Y4PdGa12 in Im-3m | r²SCAN | nearest neighbours (Pd–Ga) 2.55 Å | nearest neighbours (Ga–Ga) 2.76 Å | nearest neighbours (Y–Ga) 3.03 Å
LaIr2GaSi in P4/nmm | r²SCAN | nearest neighbours (Ir–Si) 2.42 Å | nearest neighbours (Ir–Ga) 2.58 Å | nearest neighbours (La–Ir) 3.14 Å
cubic ScHfRhCu in F-43m | r²SCAN | nearest neighbours (Hf–Rh) 2.80 Å | nearest neighbours (Sc–Cu) 2.80 Å | nearest neighbours (Sc–Rh) 2.80 Å
orthorhombic Ni2Al in Pnma | r²SCAN | nearest neighbours (Ni–Al) 2.40 Å